First-principles data

- Ba2BiNbO6 (R3), neutral V_Ba center (site 1 of 2), 30-atom simulation cell: SCAN+rVV10 (remark: doubtful) net spin moment of the cell 0.316 μB, largest spin moment on one atom 0.095 μB
- PtAu5Ag4 (P4/mmm): EAM (force field) elastic constant C44 48.19 GPa, Poisson's ratio (Hill average) 0.388, longitudinal speed of sound in a polycrystal 3.409 km/s, transverse speed of sound in a polycrystal 1.457 km/s, elastic Debye temperature 192.2 K
- Ir3Ni (I4/mmm), (100) facet, film thickness 5.6 Å: optPBE-vdW work function 5.54 eV
- LiIrF6 (R-3), neutral Li_Ir center, 32-atom simulation cell: r²SCAN density of states within about 0.4 eV of the Fermi level 0.227 states/eV per atom, spin polarisation near the Fermi level -93.02 %, net spin moment of the cell 4 μB, largest spin moment on one atom 1.153 μB